DFT results

With r2SCAN, we obtain for an ordered alloy with Ta substituting for 1 of 16 Ru atoms in Ru (P6₃/mmc) (neutral Ru15Ta cell of symmetry P-6m2) (remark: good to about 1 Å³) a ΔV per Ta atom vs. the undoped host of 3.9 Å³.